First-principles data

Task: estimate the r²SCAN result for Mn3Ni7Ge2 (I4/mmm, #139).
Answer: bulk modulus 174 GPa

Q: What does r²SCAN give for Pt2Au (I4/mmm, #139)?
A: The absorption of a small sphere in water (400 to 700 nm) is 15 μm²/μm³ and the absorption of a small sphere in water (700 to 1350 nm) is 2.8 μm²/μm³.

Task: estimate the r²SCAN+U result for ScSnMoO6 (P4_2nm, #102).
Answer: electron density of states mass 8.1 m_e, effective density of conduction states at 300 K 5.8e+20 per cm³, distance to the next conduction band of its spin 0.09 eV, hole mass 8.4 m_e, hole density of states mass 11 m_e and effective density of valence states at 300 K 9.4e+20 per cm³

Q: What does r²SCAN give for the 119Sn Mössbauer spectrum of Sc5Sn4 (P63/mcm)?
A: The mean isomer shift against CaSnO3 or SnO2 is 1.89 mm/s.

Q: What does r²SCAN+rVV10 give for C12H6N2O4Pb (Pmn2_1, #31)?
A: The volume is 10.3 Å³ per atom.

Task: estimate the r²SCAN+SOC result for MgSnSiO5 (C2/c, #15).
Answer: valence spin splitting 0.00 meV, valence spin splitting coefficient α 0.00 eV Å, conduction spin splitting 0.00 meV and conduction spin splitting coefficient α 0.00 eV Å

Q: What does HSE give for C13H13NO5 (Pc)?
A: The calculated band gap is 3.65 eV.

Task: estimate the r²SCAN result for SmRhGe (Pnma, #62).
Answer: interband ε2 (0.5 eV) 37, interband ε2 (0.75 eV) 42, interband ε2 (1 eV) 32, interband ε2 (1.25 eV) 24, interband ε2 (1.5 eV) 18 and interband ε2 (2 eV) 16

Task: estimate the r²SCAN+rVV10 shifted to the HSE06 gap result for CsHg2VCl8 (P-1, #2).
Answer: onset of direct absorption at 1 per μm 4.08 eV, calculated onset above band gap 1.07 eV, onset of direct absorption at 10 per μm 4.41 eV, direct absorption at 589 nm 0.00 per μm and efficiency of an ideal solar cell 0.5 μm thick by direct absorption 0.5 %

Task: estimate the r²SCAN+U+rVV10 result for Co(PF6)2 (P-1).
Answer: energy above hull 16 meV/atom and density 3.53 g/cm³

Task: estimate the r²SCAN result for CaCu8In3 (R3m, #160).
Answer: unscreened plasma energy of free electrons 4.70 eV, least unscreened plasma energy over polarisations 4.65 eV, lowest plasmon 12.46 eV, plasmonic quality −ε1/ε2 at 633 nm 0.46, sunlight absorbed by an opaque piece 32 % and daylight through a 10 nm film 20 %

Q: What does r²SCAN give for Ba4Y2Cu6O13 (Pmmm)?
A: The shear modulus is 56.3 GPa, the Young's modulus is 144 GPa, the Poisson ratio is 0.28, the density is 6.28 g/cm³, the hydrostatic bulk modulus is 101 GPa and the universal anisotropy index is 0.81.

Q: What does r²SCAN give for ordered Hf0.75Zr0.25Zn (P4/mmm, #123)?
A: The absorption of a small sphere in water (400 to 700 nm) is 13 μm²/μm³ and the absorption of a small sphere in water (700 to 1350 nm) is 4.0 μm²/μm³.

Task: estimate the r²SCAN result for LaPdAl2 (Cmcm, #63).
Answer: unscreened plasma energy of free electrons 3.74 eV, least unscreened plasma energy over polarisations 3.30 eV, lowest plasmon 12.98 eV, plasmonic quality −ε1/ε2 at 633 nm 0.18, sunlight absorbed by an opaque piece 42 % and daylight through a 10 nm film 26 %

Task: estimate the r²SCAN result for La4Cd3In (R-3m, #166).
Answer: volume 30.6 Å³ per atom

Q: What does r²SCAN+U+rVV10 give for MoC3OS2Cl7 (Pc, #7)?
A: The site moments (Mo) is 0.39 μB and the site moments (O) is -0.09 μB.